RPBE//r²SCAN+rVV10 predicts that a neutral S atom on Si's site in H-covered Si(001)-2×1, strained by +3.0% in its plane (periodic surface cell, 2.51 nm²) (remark: r2SCAN+rVV10 missed its lab check; may include the trapping of the dopant's carrier) has a segregation energy from layer 9 to the surface layer, negative if favorable of 0.35 eV, a segregation energy from the ninth to the third atomic layer (under a dimer row), negative if favourable of -0.19 eV, an E_seg, 9th → 4th layer, under a dimer row (negative if favorable) of 0.04 eV and a segregation energy from the ninth atomic layer to the top atomic layer, with that site's H released to the gas as ½ H2, negative if favourable of -1.24 eV.